rev-vdW-DF2 run on step in which adsorbed Rh(CH3)(CO)2 and adsorbed H react to give adsorbed Rh(CO)2 and adsorbed CH4 on Al/Rh-terminated RhAl(110) finished: breaking Rh-C bond distance at the TS = 2.21 Å, d(C–H) at the transition state for the incipient bond = 1.59 Å, modulus of the imaginary harmonic frequency of the transition structure on a rigid slab = 610 cm^-1, net Bader charge of the adsorbate at the transition state = -0.71 e, ΔZPE‡ (forward) = -0.03 eV
rev-vdW-DF2 run on RhCl(CO)* → RhCl* + CO* step on Si-terminated RhSi(011), MnP prototype, with b < a < c (remark: the barrier may be far too high, as the path may not begin at the reactant's lowest pose) finished: breaking Rh-C bond distance at the TS = 2.67 Å, modulus of the imaginary harmonic frequency of the transition structure on a rigid slab = 77 cm^-1, net Bader charge of the adsorbate at the transition state = -0.85 e, ΔZPE‡ (forward) = -0.02 eV
rev-vdW-DF2 run on reaction Rh(EtCp)(chd)* → Rh(EtCp)* + chd* on Rh(111), chd: 1,3-cyclohexadiene (remark: a much lower path may exist; DFT didn't follow the whole path) finished: breaking Rh-C bond distance at the TS = 3.02 Å, modulus of the imaginary harmonic frequency of the transition structure on a rigid slab = 69 cm^-1, net Bader charge of the adsorbate at the transition state = -0.04 e, ΔZPE‡ (forward) = -0.11 eV